LAK on r2SCAN geometries run on non-crystalline Ga-Zn oxide of metal composition Ga:Zn = 1:2, Ga atom (bonded to 4 O; 2.67 Å from the defect) at interstitial H (charge -1; as a hydroxyl; nearest metals Zn at 2.2 Å, Zn at 2.4 Å, Zn at 2.5 Å, Zn at 2.6 Å and Zn at 2.7 Å) (remark: such values missed their lab check; a learned potential made the glass; metals trap two of the electrons, and in HSE06 such forms are almost never as stable as charge +1; includes a lasting rearrangement of the glass) finished: C_Q(⁷¹Ga) = 16.2 MHz